DFT results

[r²SCAN] low-density amorphous structure of InGaZnO₄ at 5.24 grams per cubic centimetre, Zn atom (bonded to 5 O; 3.34 Å from the defect) at interstitial H (charge -1; as H on metal; nearest metals Zn at 1.8 Å, In at 1.9 Å, Zn at 2.7 Å, Ga at 2.7 Å and In at 2.8 Å) (remark: not checked against measurements; a learned potential made the glass; usually not the lowest form at this charge; includes a lasting rearrangement of the glass; without the cell's charged background, about 0.2 eV higher per unit of positive charge; with the core hole its sign may differ): initial-state Zn 1s binding-energy shift (relative to its element's mean in the defect-free film) = -0.01 eV, initial-state Zn 1s binding-energy shift (relative to the same atom without the defect) = -0.05 eV
[r²SCAN] amorphous 1:3:6 indium-gallium-zinc oxide, Zn atom (bonded to 4 O; to 5 O without the defect; 2.58 Å from the defect) at an O vacancy holding one H (charge -1; as H on metal; the missing O was bonded to 2 Ga and 2 Zn; nearest metals Ga at 1.3 Å, Zn at 1.8 Å, Zn at 2.0 Å, Zn at 3.1 Å and Ga at 3.6 Å) (remark: not checked against measurements; a learned potential made the glass; metals trap two of the electrons, and in HSE06 such forms are almost never as stable as charge +1; includes a lasting rearrangement of the glass; without the cell's charged background, about 0.2 eV higher per unit of positive charge; with the core hole its sign may differ): initial-state Zn 1s binding-energy shift (relative to its element's mean in the defect-free film) = 0.08 eV, initial-state Zn 1s binding-energy shift (relative to the same atom without the defect) = 0.43 eV
[r²SCAN] amorphous In-Zn oxide (In:Zn = 1:2), Zn atom (bonded to 5 O; to 4 O without the defect; 3.27 Å from the defect) at interstitial H (charge -1; as H on metal; nearest metals Zn at 1.6 Å, In at 2.3 Å, In at 2.5 Å, Zn at 2.8 Å and In at 3.1 Å) (remark: not checked against measurements; a learned potential made the glass; the structure isn't a minimum in HSE06; usually not the lowest form at this charge; includes a lasting rearrangement of the glass; without the cell's charged background, about 0.2 eV higher per unit of positive charge; with the core hole its sign may differ): initial-state Zn 1s binding-energy shift (relative to its element's mean in the defect-free film) = -0.17 eV, initial-state Zn 1s binding-energy shift (relative to the same atom without the defect) = 0.24 eV
[r²SCAN] amorphous In-Zn-O with In:Zn = 1:1, Zn atom (bonded to 4 O; 3.19 Å from the defect) at interstitial H (charge +1; as a hydroxyl; nearest metals Zn at 2.3 Å, Zn at 2.5 Å, In at 2.6 Å, Zn at 2.9 Å and In at 2.9 Å) (remark: not checked against measurements; a learned potential made the glass; without the cell's charged background, about 0.2 eV higher per unit of positive charge; with the core hole its sign may differ): initial-state Zn 1s binding-energy shift (relative to its element's mean in the defect-free film) = -0.07 eV, initial-state Zn 1s binding-energy shift (relative to the same atom without the defect) = 0.03 eV
[r²SCAN] amorphous 3:2:1 indium-gallium-zinc oxide, Zn atom (bonded to 5 O; 3.98 Å from the defect) at an O vacancy holding one H (charge -1; as H on metal; the missing O was bonded to 3 In and 1 Ga; nearest metals Ga at 1.6 Å, In at 1.7 Å, In at 2.3 Å, In at 2.5 Å and Ga at 3.7 Å) (remark: not checked against measurements; a learned potential made the glass; it may ionize in a larger cell; metals trap two of the electrons, and in HSE06 such forms are almost never as stable as charge +1; without the cell's charged background, about 0.2 eV higher per unit of positive charge; with the core hole its sign may differ): initial-state Zn 1s binding-energy shift (relative to its element's mean in the defect-free film) = -0.08 eV, initial-state Zn 1s binding-energy shift (relative to the same atom without the defect) = -0.01 eV
[r²SCAN] amorphous In-Zn-O with In:Zn = 1:5, Zn atom (bonded to 4 O; 3.67 Å from the defect) at an O vacancy holding one H (charge +1; as H on metal; the missing O was bonded to 3 In; nearest metals In at 2.1 Å, In at 2.2 Å, In at 2.9 Å, In at 3.5 Å and Zn at 3.6 Å) (remark: not checked against measurements; a learned potential made the glass; without the cell's charged background, about 0.2 eV higher per unit of positive charge; with the core hole its sign may differ): initial-state Zn 1s binding-energy shift (relative to its element's mean in the defect-free film) = 0.61 eV, initial-state Zn 1s binding-energy shift (relative to the same atom without the defect) = 0.06 eV
[r²SCAN] amorphous Ga-Zn oxide (Ga:Zn = 1:1), Zn atom (bonded to 4 O; 2.24 Å from the defect) at an O vacancy (charge +2; the missing O was bonded to 1 Ga and 3 Zn; nearest metals Ga at 2.1 Å, Zn at 2.2 Å, Zn at 2.2 Å, Zn at 2.2 Å and Ga at 3.0 Å) (remark: not checked against measurements; a learned potential made the glass; includes a lasting rearrangement of the glass; without the cell's charged background, about 0.2 eV higher per unit of positive charge; with the core hole its sign may differ): initial-state Zn 1s binding-energy shift (relative to its element's mean in the defect-free film) = 0.15 eV, initial-state Zn 1s binding-energy shift (relative to the same atom without the defect) = 0.03 eV
[r²SCAN] amorphous 1:2:1 indium-gallium-zinc oxide, Zn atom (bonded to 4 O; 3.37 Å from the defect) at an O vacancy holding one H (charge +1; as H on metal; the missing O was bonded to 1 In, 1 Ga and 1 Zn; nearest metals Ga at 1.8 Å, In at 2.1 Å, Zn at 2.5 Å, Ga at 2.8 Å and Zn at 3.4 Å) (remark: not checked against measurements; a learned potential made the glass; without the cell's charged background, about 0.2 eV higher per unit of positive charge; with the core hole its sign may differ): initial-state Zn 1s binding-energy shift (relative to its element's mean in the defect-free film) = 0.62 eV, initial-state Zn 1s binding-energy shift (relative to the same atom without the defect) = 0.36 eV